ScIr$_4$Sn$_6$ (#121)
functional: r2SCAN
Sn 5p orbital occupancy per atom: 2.6
occupied Sn 5p band center relative to the Fermi level: -4.06 eV

Ni5Cu2Al (I4/mmm)
functional: r2SCAN
mean Ni Bader volume: 12.2 Å3
mean Cu Bader volume: 10.9 Å3
mean Al Bader volume: 4.9 Å3

Heusler Ni$_2$NbAl
functional: r2SCAN
formation energy: -0.5 eV atom⁻¹

LaPd4CuIn2 (R-3m)
functional: r2SCAN
stiffness coefficient c$_{11}$: 149 GPa
stiffness coefficient c$_{12}$: 110 GPa
stiffness coefficient c$_{13}$: 79.1 GPa
stiffness coefficient c$_{33}$: 113 GPa
stiffness coefficient c$_{44}$: 15.3 GPa
stiffness coefficient c$_{14}$: -11.5 GPa

SrPtGa$_2$Si (#44)
functional: r2SCAN
Pt 5d orbital occupancy per atom: 9.1
occupied Pt 5d band center relative to the Fermi level: -3.51 eV
Ga 4s orbital occupancy per atom: 1.1
occupied Ga 4s band center relative to the Fermi level: -7.00 eV
Ga 4p orbital occupancy per atom: 2.4
occupied Ga 4p band center relative to the Fermi level: -3.57 eV

Pd$_4$Cu$_3$ (#12)
functional: r2SCAN
remark: elastically unstable
stiffness coefficient c$_{46}$: 27.9 GPa

Ga$_5$P$_3$Se$_3$ (#25)
functional: r2SCAN
a-axis electron effective mass: 0.16 m_0
electron effective mass along c: 0.25 m_0
effective electron mass in the b direction: 0.39 m_0

LaIO$_5$ (#15)
functional: r²SCAN with spin–orbit coupling
SOC-induced valence-band spin splitting: 0.00 meV
coefficient α of the SOC-induced valence-band spin splitting: 0.00 eV Å
conduction-electron spin splitting: 0.00 meV
spin-splitting parameter α of the conduction band: 0.00 eV Å

Pt$_5$GaP (#123)
functional: r2SCAN
PDOS(E$_F$) of platinum 5d orbitals per eV per atom of Pt: 0.14
PDOS(E$_F$) of gallium 4s orbitals per eV per atom of Ga: 0.033
PDOS(E$_F$) of gallium 4p orbitals per eV per atom of Ga: 0.092
PDOS(E$_F$) of phosphorus 3p orbitals per eV per atom of P: 0.060

La$_3$Ir$_2$ (#164)
functional: r2SCAN
PDOS(E$_F$) of lanthanum 5d orbitals per eV per atom of La: 0.67
PDOS(E$_F$) of lanthanum 4f orbitals per eV per atom of La: 0.063
PDOS(E$_F$) of iridium 5d orbitals per eV per atom of Ir: 0.22

Na$_2$PuSnCl$_8$ (#10)
functional: r²SCAN+rVV10
volume: 27 Å³/atom

Lu$_2$Cu$_2$In (#127)
functional: r2SCAN
Drude plasma frequency: 4.50 eV
Fermi velocity v$_F$ (rms): 4.72 ×10⁵ m/s
product of resistivity and mean free path: 12.4 ×10⁻¹⁶ Ω m²
min. plasma freq.: 3.68 eV
maximum plasma energy ħω_p: 5.81 eV
ρ$_{0λ}$ along the best axis: 7.83 ×10⁻¹⁶ Ω m²

YMg$_2$Rh$_3$ (#164)
functional: r2SCAN
absorptive part of the interband relative permittivity at 0.5 eV: 45
absorptive part of the interband relative permittivity at 0.75 eV: 50
absorptive part of the interband relative permittivity at 1 eV: 35
absorptive part of the interband relative permittivity at 1.25 eV: 23
absorptive part of the interband relative permittivity at 1.5 eV: 20
absorptive part of the interband relative permittivity at 2 eV: 16

RuSi2 (Cmce)
functional: r2SCAN
volume: 14 Å³/atom

La$_2$Rh$_3$Zn (#166)
functional: r2SCAN
compression modulus: 117 GPa

TiVBr6 (P-31m)
functional: r²SCAN+U+rVV10
Ti 3d orbital occupancy per atom: 2.5
V 3d orbital occupancy per atom: 3.7
centre of gravity of the occupied V 3d states with respect to the top of the valence band: -1.06 eV
Br 4p orbital occupancy per atom: 5.3
centre of gravity of the occupied Br 4p states with respect to the top of the valence band: -2.69 eV

La$_3$Ni$_2$Si$_3$ (#63)
functional: r2SCAN
real part of the dielectric function at 633 nm: 5.0
dielectric loss factor ε″ at 633 nm wavelength: 16

Ca$_2$MnS$_3$ (#62)
functional: HSE06
theoretical lowest direct bandgap: 3.04 eV

Np$_2$VCl$_8$ (#12)
functional: HSE06
theoretical bandgap: 3.0 eV

C$_{32}$H$_{28}$Co$_3$N$_6$O$_{10}$ (#2)
functional: r²SCAN+rVV10
C 2p orbital occupancy per atom: 2.5
centre of gravity of the occupied C 2p states with respect to the top of the valence band: -6.37 eV
O 2p orbital occupancy per atom: 4.8
centre of gravity of the occupied O 2p states with respect to the top of the valence band: -4.96 eV

VNiPt4 (C2/m)
functional: r2SCAN
V spin moment magnitude (with SOC): 0.72 μ_B
Ni spin moment magnitude (with SOC): 0.73 μ_B
total spin mag. moment incl. SO coupling: 1.64 μB per formula unit

BaErAgS3 (C2/m)
functional: r2SCAN
effective electron mass in the b direction: 0.34 m_0
electron effective mass along c: 0.39 m_0
m$_e$* (⊥ bc): 1.1 m_0

HgZnS$_2$ (#33)
functional: r²SCAN with spin–orbit coupling
SOC-induced valence-band spin splitting: 0.00 meV
coefficient α of the SOC-induced valence-band spin splitting: 0.07 eV Å
conduction-electron spin splitting: 0.00 meV

TaNb$_3$Mo (#8)
functional: r2SCAN
density of states at the Fermi level: 1.07 per eV per atom